Calculated properties

cubic zinc monosulfide by DFT (PBEsol) => a 5.351 angstrom, density 4.225 g/cc, average nearest-neighbor distance ⟨d<sub>NN</sub>⟩ 2.317 angstrom [measured: a = 5.42 Å (β), density = 4.08 g/cm³ (zincblende, theoretical (fully dense))]
rock salt tantalum(IV) carbide by DFT (PBEsol) => a 4.440 angstrom, density 14.64 g/cc, average nearest-neighbor distance ⟨d<sub>NN</sub>⟩ 2.220 angstrom, smallest first-neighbour distance of carbon 2.220 angstrom, longest center-to-vertex distance in the C coordination polyhedron 2.220 angstrom [measured: a = 4.454 Å (cubic), density = 14.5 g/cm³ (NaCl type, X-ray density)]
AlGaP<sub>2</sub> (P-4m2) by DFT (PBEsol) => a 3.859 angstrom, c-axis lattice parameter 5.450 angstrom, density 3.246 g/cc, average nearest-neighbor distance ⟨d<sub>NN</sub>⟩ 2.361 angstrom
Co<sub>2</sub>YB<sub>2</sub> (I4/mmm) by DFT (PBEsol) => a 3.511 angstrom, c-axis lattice parameter 9.263 angstrom, density 6.641 g/cc, average nearest-neighbor distance ⟨d<sub>NN</sub>⟩ 2.157 angstrom [measured: a = 3.561, c = 9.353 Å (body-centred tetragonal)]
Mg<sub>3</sub>Sb<sub>2</sub> (trimagnesium diantimonide) (C2/m) by DFT (PBEsol) => a 7.878 angstrom, cell parameter along the b axis 4.562 angstrom, c-axis lattice parameter 7.185 angstrom, density 4.070 g/cc, average nearest-neighbor distance ⟨d<sub>NN</sub>⟩ 2.875 angstrom, Sb–neighbour distance averaged over the 7 closest atoms 2.951 angstrom [measured: Mg3Sb2 (α, P-3m1): density = 4.088 g/cm³]
α-lanthanum carbide, under biaxial strain of -1.2% in the (001) plane by r2SCAN meta-GGA => a 3.907 angstrom, c-axis lattice parameter 6.586 angstrom, density 5.383 g/cc, average nearest-neighbor distance ⟨d<sub>NN</sub>⟩ 1.742 angstrom, smallest first-neighbour distance of carbon 1.288 angstrom, longest center-to-vertex distance in the C coordination polyhedron 1.288 angstrom [measured: unstrained LaC2 (CaC2 type, I4/mmm): a = 3.93, c = 6.57 Å; unstrained LaC2 (tetragonal, I4/mmm): density = 5.25 g/cm³]
NiAs-type SnIr (P6<sub>3</sub>/mmc), under biaxial strain of -1.6% in the (0001) plane by DFT (PBEsol) => a 3.917 angstrom, c-axis lattice parameter 5.674 angstrom, density 13.70 g/cc, average nearest-neighbor distance ⟨d<sub>NN</sub>⟩ 2.669 angstrom, smallest first-neighbour distance of iridium 2.669 angstrom, longest center-to-vertex distance in the Ir coordination polyhedron 2.837 angstrom [measured: unstrained SnIr (NiAs type, P63/mmc): a = 3.988, c = 5.567 Å (298 K)]
CdCl2-type cadmium dibromide, at a pressure of 4 GPa by PBE+D3(BJ) => a 3.874 angstrom, c-axis lattice parameter 17.69 angstrom, density 5.897 g/cc, average nearest-neighbor distance ⟨d<sub>NN</sub>⟩ 2.745 angstrom, smallest first-neighbour distance of bromine 2.745 angstrom, longest center-to-vertex distance in the Br coordination polyhedron 2.745 angstrom [measured: CdBr2 (R-3m) at ambient pressure: a = 3.95 Å, density = 5192 kg/m³ (298 K)]
InScN<sub>2</sub> (P-4m2), [001] axis strained uniaxially by +1.2% by DFT (PBEsol) => a 3.477 angstrom, c-axis lattice parameter 4.893 angstrom, density 5.271 g/cc, average nearest-neighbor distance ⟨d<sub>NN</sub>⟩ 2.108 angstrom, smallest first-neighbour distance of nitrogen 2.090 angstrom, longest center-to-vertex distance in the N coordination polyhedron 2.163 angstrom
AlGaSb<sub>2</sub> (P-4m2) by DFT (PBEsol) => a 4.346 angstrom, c-axis lattice parameter 6.133 angstrom, density 4.877 g/cc, average nearest-neighbor distance ⟨d<sub>NN</sub>⟩ 2.656 angstrom, smallest first-neighbour distance of gallium 2.653 angstrom, longest center-to-vertex distance in the Ga coordination polyhedron 2.653 angstrom
B2AsSb (R3m), -3% uniaxial strain along [0001] by DFT (PBEsol) => a 3.559 angstrom, c-axis lattice parameter 16.86 angstrom, density 5.879 g/cc, average nearest-neighbor distance ⟨d<sub>NN</sub>⟩ 2.096 angstrom, smallest first-neighbour distance of antimony 2.191 angstrom, longest center-to-vertex distance in the Sb coordination polyhedron 2.221 angstrom
AlBP2 (P3m1), -1.5% uniaxial strain along [1-100] by DFT (PBEsol) => a 3.450 angstrom, c-axis lattice parameter 5.998 angstrom, density 2.654 g/cc, average nearest-neighbor distance ⟨d<sub>NN</sub>⟩ 2.070 angstrom, smallest first-neighbour distance of boron 1.976 angstrom, longest center-to-vertex distance in the B coordination polyhedron 2.101 angstrom